Calculated properties

Q: What does TASK give for interstitial H near the interface of amorphous Al2O3 on monolayer MoS2 (0.4 Å into the monolayer MoS2 from interface 1, bonded to 1 O at charge +1, bonded to 1 S at charge -1) (remark: one site in one model; one charge is only metastable; includes a wider rearrangement of the stack; its depth differs with its charge; the same calculation in HSE06 missed its lab check)?
A: The trap energy above the valence band of 1L MoS2, +1/0 transition is 3.99 eV.